Calculated properties

crystal, system, theory, remark, result
bare hexagonal La2O3(0001) surface, "Mo atom (bonded to 6 C) of intact adsorbed Mo(CO)6, adsorbed at a surface density of 0.83 × 10¹⁴ per cm²", r2SCAN ΔSCF on r2SCAN+rVV10 geometries, "not checked against measurements; a bond of the surface opens; a little less sure, as it converged slowly; less sure for a transition metal in a compound", Mo 3d5/2 binding energy shift referenced to Mo bonded to 6 C in gaseous molybdenum hexacarbonyl -2.19 eV; final-state (screening) part of the Mo 3d5/2 shift (relative to Mo bonded to 6 C in gaseous hexacarbonylmolybdenum) -1.07 eV
"O-covered W(110) (0.50 ML, threefold sites, 2×1)", "Mo atom (in C5MoO5; bonded to 5 C, and to O of the surface) of reacted Mo(CO)6 (split into C5MoO5 (on O) and CO (on W)), adsorbed at a surface density of 0.88 × 10¹⁴ per cm²", RPBE ΔSCF on r2SCAN+rVV10 geometries, not checked against measurements; other products may be lower; less sure for a transition metal in a compound, vacuum-referenced Mo 3d5/2 binding-energy shift from Mo bonded to 6 C in gas-phase molybdenum hexacarbonyl (using the adsorbate-free surface's work function) -1.72 eV